DFT results

According to r2SCAN, the (10-11) surface of Ta-W compound Ta$_{2}$W$_{3}$ (space group R-3m) (15.0 Å thin film) has a near-Fermi-level density of states (DOS, window half-width ≈ 0.2 eV) of 0.604 states/eV per atom.
According to PBEsol, LaZnAs$_{2}$ (lanthanum zinc arsenide) (space group P4/nmm) (remark: doubtful) has a near-Fermi-level density of states (DOS, window half-width ≈ 0.2 eV) of 0.370 states/eV per atom.